| compound | case | theory | remark | result |
|---|---|---|---|---|
| gaseous Si(NMe2)2(OH) | name: bis(dimethylamido)(hydroxo)silicon | PBE0-D3(BJ)//ωB97X-D3(BJ) | not checked against measurements | vertical ionization energy 6.89 eV; adiabatic ionization energy 5.49 eV; vertical electron affinity 0.22 eV; adiabatic electron affinity 0.96 eV; anion vertical detachment energy 1.76 eV |
| amorphous SiO2 with 4.1 OH per 100 Å² of surface | reaction O-H* + MoOF4 → O-MoF4(OH)*, supercell area of 1.45 nm² | r2SCAN+rVV10 | this method missed its lab check on barriers; one patch of a glass that a learned potential made; the slab has a lower form | activation barrier (from the adsorbed state) 0.73 eV; transition-state energy (relative to the separated reactants) -0.33 eV |